Calculated properties

## monoclinic C6Br2F4 (space group P2_1/c)
r²SCAN+rVV10 results
electron effective mass along a direction 2° from [10−1]: 0.54 m_e
conduction-band effective mass along b: 0.63 m_e
electron effective mass along a direction 12° from [101]: 1.1 m_e

## orthorhombic La3Ru8B6 (space group Fmmm)
r2SCAN results
rigidity modulus: 73.8 GPa
modulus of elasticity: 197 GPa
Poisson's ratio σ: 0.33
density: 8.98 g/cm3
hydrostatic bulk modulus: 198 GPa
elastic anisotropy (universal index): 0.18

## CsFeCrCl6 (space group C2)
r²SCAN+U+rVV10 results
atomic volume: 29.4 A^3/atom

## hexagonal Y3Mg3PtGe2 (space group P-62m)
r2SCAN results
average partial charge on yttrium by Bader partitioning: 1.61 e
average partial charge on magnesium by Bader partitioning: 1.47 e
average partial charge on platinum by Bader partitioning: -4.06 e
average partial charge on germanium by Bader partitioning: -2.59 e

## monoclinic ordered Rb0.5Na1.5S (space group C2/m)
r²SCAN+rVV10 shifted to the HSE06 gap results
refractive index at 589 nm in a direction 36° from the a axis: 1.96
real part of the refractive index for E ∥ b at 589 nm: 1.97
n at 589 nm along the indicatrix axis 25° from the crystallographic c axis: 1.99

## La3Zn2Al4 (space group C2/m)
r2SCAN results
electron occupation of the 3p subshell per aluminum atom: 2.4
mean energy of the filled aluminum 3p states measured from the Fermi level: -1.85 eV

## orthorhombic MgSb (space group Pnma)
r²SCAN+rVV10 results
Sb 5s partial density of states at the Fermi level per eV per Sb atom: 0.025
Sb 5p partial density of states at the Fermi level per eV per Sb atom: 0.34

## metastrengite (FePO4·2H2O)
r²SCAN+U results
rigidity modulus: 36.1 GPa
modulus of elasticity: 91.9 GPa
Poisson's ratio σ: 0.27
density: 2.73 g/cm3
hydrostatic bulk modulus: 64.6 GPa
elastic anisotropy (universal index): 0.64
observed: density = 2.76 g/cm³ (metastrengite, specific gravity of mineral)